Computed values

tetragonal PbTiO3 [P4mm], N on O's site, on the 2c site with 2 Ti neighbours at a mean 1.97 Å by r²SCAN (remark: the spin is unsure) => number of unpaired spins in charge state +5 0.0